Ba3MgTaNbO9 (space group #156)
functional: r2SCAN
static permittivity: 32.0

CaScAlSiO6 (space group C2)
functional: r2SCAN
static permittivity: 9.7